Li–Cr pair (neutral atoms, isolated), lowest electronic state found, classical scattering by the repulsive part of the potential, by centre-of-mass energy / scalar-relativistic LDA (remark: not checked against measurements) / transport cross section at 100 eV: 1.50 Å² / transport cross section at 300 eV: 0.734 Å² / transport cross section at 1000 eV: 0.296 Å² / transport cross section at 3000 eV: 0.108 Å²
Se–Ba pair (neutral atoms, isolated), lowest electronic state found, classical scattering by the repulsive part of the potential, by centre-of-mass energy / scalar-relativistic r2SCAN (remark: not checked against measurements) / transport cross section at 100 eV: 5.46 Å² / transport cross section at 300 eV: 3.33 Å² / transport cross section at 1000 eV: 1.80 Å² / transport cross section at 3000 eV: 0.941 Å²
an isolated pair of neutral As and Tl atoms, lowest electronic state found, classical scattering by the repulsive part of the potential, by centre-of-mass energy / scalar-relativistic CCSD(T) (remark: not checked against measurements) / transport cross section at 100 eV: 4.92 Å² / transport cross section at 300 eV: 3.23 Å²
N–Y pair (neutral atoms, isolated), lowest electronic state found, classical scattering by the repulsive part of the potential, by centre-of-mass energy / scalar-relativistic MP2 (remark: not checked against measurements) / transport cross section at 100 eV: 2.53 Å² / transport cross section at 300 eV: 1.53 Å² / transport cross section at 1000 eV: 0.723 Å² / transport cross section at 3000 eV: 0.318 Å²
Ag–La pair (neutral atoms, isolated), lowest electronic state found, classical scattering by the repulsive part of the potential, by centre-of-mass energy / scalar-relativistic r2SCAN (remark: not checked against measurements) / transport cross section at 100 eV: 5.27 Å² / transport cross section at 300 eV: 3.49 Å² / transport cross section at 1000 eV: 2.03 Å² / transport cross section at 3000 eV: 1.10 Å²
Li–Li pair (neutral atoms, isolated), lowest electronic state found, classical scattering by the repulsive part of the potential, by centre-of-mass energy / scalar-relativistic LDA (remark: not checked against measurements) / transport cross section at 100 eV: 0.597 Å² / transport cross section at 300 eV: 0.210 Å² / transport cross section at 1000 eV: 0.0489 Å²
Cu–Re pair (neutral atoms, isolated), lowest electronic state found, classical scattering by the repulsive part of the potential, by centre-of-mass energy / scalar-relativistic MP2 (remark: not checked against measurements; less sure, as one determinant describes the pair poorly) / transport cross section at 100 eV: 4.23 Å²
an isolated pair of neutral Si and Rh atoms, lowest electronic state found, classical scattering by the repulsive part of the potential, by centre-of-mass energy / scalar-relativistic Hartree-Fock (remark: not checked against measurements) / transport cross section at 100 eV: 3.63 Å² / transport cross section at 300 eV: 2.25 Å² / transport cross section at 1000 eV: 1.13 Å² / transport cross section at 3000 eV: 0.546 Å²
Ca–Sb pair (neutral atoms, isolated), lowest electronic state found, classical scattering by the repulsive part of the potential, by centre-of-mass energy / scalar-relativistic MP2 (remark: not checked against measurements) / transport cross section at 100 eV: 4.83 Å² / transport cross section at 300 eV: 2.85 Å² / transport cross section at 1000 eV: 1.44 Å² / transport cross section at 3000 eV: 0.717 Å²
Nb–Pd pair (neutral atoms, isolated), lowest electronic state found, classical scattering by the repulsive part of the potential, by centre-of-mass energy / scalar-relativistic PBE0 (remark: not checked against measurements) / transport cross section at 100 eV: 4.57 Å² / transport cross section at 300 eV: 3.03 Å² / transport cross section at 1000 eV: 1.78 Å² / transport cross section at 3000 eV: 0.955 Å²
an isolated pair of neutral H and Pb atoms, lowest electronic state found, classical scattering by the repulsive part of the potential, by centre-of-mass energy / scalar-relativistic Hartree-Fock (remark: not checked against measurements) / transport cross section at 100 eV: 1.30 Å² / transport cross section at 300 eV: 0.635 Å² / transport cross section at 1000 eV: 0.246 Å² / transport cross section at 3000 eV: 0.0896 Å²
Ar–I pair (neutral atoms, isolated), lowest electronic state found, classical scattering by the repulsive part of the potential, by centre-of-mass energy / scalar-relativistic CCSD(T) (remark: not checked against measurements) / transport cross section at 100 eV: 4.97 Å² / transport cross section at 300 eV: 2.92 Å² / transport cross section at 1000 eV: 1.44 Å² / transport cross section at 3000 eV: 0.696 Å²
Ar–La pair (neutral atoms, isolated), lowest electronic state found, classical scattering by the repulsive part of the potential, by centre-of-mass energy / scalar-relativistic MP2 (remark: not checked against measurements; less sure, as one determinant describes the pair poorly) / transport cross section at 100 eV: 5.00 Å² / transport cross section at 300 eV: 2.93 Å² / transport cross section at 1000 eV: 1.44 Å² / transport cross section at 3000 eV: 0.705 Å²
an isolated pair of neutral Li and Na atoms, lowest electronic state found, classical scattering by the repulsive part of the potential, by centre-of-mass energy / scalar-relativistic MP2 (remark: not checked against measurements) / transport cross section at 100 eV: 1.24 Å² / transport cross section at 300 eV: 0.537 Å² / transport cross section at 1000 eV: 0.167 Å² / transport cross section at 3000 eV: 0.0506 Å²
Nb–Lu pair (neutral atoms, isolated), lowest electronic state found, classical scattering by the repulsive part of the potential, by centre-of-mass energy / scalar-relativistic LDA (remark: not checked against measurements) / transport cross section at 100 eV: 4.71 Å² / transport cross section at 300 eV: 3.13 Å² / transport cross section at 1000 eV: 1.83 Å² / transport cross section at 3000 eV: 1.03 Å²
an isolated pair of neutral Ru and Sb atoms, lowest electronic state found, classical scattering by the repulsive part of the potential, by centre-of-mass energy / scalar-relativistic PBE0 (remark: not checked against measurements) / transport cross section at 100 eV: 5.34 Å² / transport cross section at 300 eV: 3.44 Å² / transport cross section at 1000 eV: 1.92 Å² / transport cross section at 3000 eV: 1.05 Å²
an isolated pair of neutral He and Ru atoms, lowest electronic state found, classical scattering by the repulsive part of the potential, by centre-of-mass energy / scalar-relativistic r2SCAN (remark: not checked against measurements) / transport cross section at 100 eV: 1.53 Å² / transport cross section at 300 eV: 0.795 Å² / transport cross section at 1000 eV: 0.331 Å² / transport cross section at 3000 eV: 0.117 Å²
B–Sb pair (neutral atoms, isolated), lowest electronic state found, classical scattering by the repulsive part of the potential, by centre-of-mass energy / scalar-relativistic ωB97M-V (remark: not checked against measurements) / transport cross section at 100 eV: 2.66 Å² / transport cross section at 300 eV: 1.49 Å² / transport cross section at 1000 eV: 0.695 Å² / transport cross section at 3000 eV: 0.294 Å²
Fe–Lu pair (neutral atoms, isolated), lowest electronic state found, classical scattering by the repulsive part of the potential, by centre-of-mass energy / scalar-relativistic CCSD(T) (remark: not checked against measurements; less sure, as one determinant describes the pair poorly) / transport cross section at 100 eV: 3.78 Å² / transport cross section at 300 eV: 2.51 Å²
Tc–Au pair (neutral atoms, isolated), lowest electronic state found, classical scattering by the repulsive part of the potential, by centre-of-mass energy / scalar-relativistic MP2 (remark: not checked against measurements) / transport cross section at 100 eV: 5.19 Å²
an isolated pair of neutral Y and Cd atoms, lowest electronic state found, classical scattering by the repulsive part of the potential, by centre-of-mass energy / scalar-relativistic CCSD(T) (remark: not checked against measurements; less sure, as one determinant describes the pair poorly) / transport cross section at 100 eV: 5.08 Å² / transport cross section at 300 eV: 3.17 Å² / transport cross section at 1000 eV: 1.81 Å² / transport cross section at 3000 eV: 0.956 Å²
Si–Ru pair (neutral atoms, isolated), lowest electronic state found, classical scattering by the repulsive part of the potential, by centre-of-mass energy / scalar-relativistic Hartree-Fock (remark: not checked against measurements) / transport cross section at 100 eV: 3.69 Å² / transport cross section at 300 eV: 2.25 Å² / transport cross section at 1000 eV: 1.12 Å² / transport cross section at 3000 eV: 0.539 Å²
an isolated pair of neutral S and Te atoms, lowest electronic state found, classical scattering by the repulsive part of the potential, by centre-of-mass energy / scalar-relativistic PBE0 (remark: not checked against measurements) / transport cross section at 100 eV: 4.44 Å² / transport cross section at 300 eV: 2.63 Å² / transport cross section at 1000 eV: 1.34 Å²
Cl–Sr pair (neutral atoms, isolated), lowest electronic state found, classical scattering by the repulsive part of the potential, by centre-of-mass energy / scalar-relativistic ωB97M-V (remark: not checked against measurements) / transport cross section at 100 eV: 4.28 Å² / transport cross section at 300 eV: 2.48 Å² / transport cross section at 1000 eV: 1.18 Å² / transport cross section at 3000 eV: 0.561 Å²